Simulation summary

According to r2SCAN, PdPt3Al4 (R3) has a colour CIELAB (L*) of 75, a colour CIELAB (a*) of 6, a colour CIELAB (b*) of 0.00 and a colour CIELAB (C*) of 6.
According to r2SCAN, trigonal V₅W₄ (P3̄m1, #164) has a bulk modulus of 246 GPa.
At the r2SCAN+U+rVV10 level, KTlMnBr4 (P21/m) shows a nearest neighbours (Mn–Br) of 2.49 Å, a nearest neighbours (K–Br) of 3.28 Å and a nearest neighbours (Tl–Br) of 3.30 Å.
According to r2SCAN+rVV10, monoclinic La₆Sb₃P₂Se (C2/m, #12) has a resistivity times mean free path along worst axis of 50.9 ×10⁻¹⁶ Ω m².
According to r2SCAN, monoclinic Au₅Ge₂Sb₂ (C2/m, #12) has an interband ε2 (3 eV) of 12 and an interband ε2 (5 eV) of 6.7.
At the r2SCAN+rVV10 shifted to the HSE06 gap level, AlOBr (Pca21) shows an onset of direct absorption at 1 per μm of 4.64 eV, a calculated onset above band gap of 0.26 eV, an onset of direct absorption at 10 per μm of 6.56 eV, a direct absorption at 589 nm of 0.00 per μm and an efficiency of an ideal solar cell 0.5 μm thick by direct absorption of 0.0 %.
At the r2SCAN level, tetragonal SrLaMg₂Co (P4/mmm, #123) shows a largest spin moment within a sphere of 0.81 μB.
At the r2SCAN+U level, triclinic Mn₃O₂F₄ (P1̄, #2) shows a formation energy of -2.54 eV per atom.